Computed values

compound & symmetry & theory & density [g/cm3] & E$_{compound}$ − E$_{competing}$ phases [meV atom⁻¹] & cohesive energy of the solid [eV/atom] \\
\hline
TiO(OH)2 & P21/c & r2SCAN & 2.75 & 43 & 5.12 \\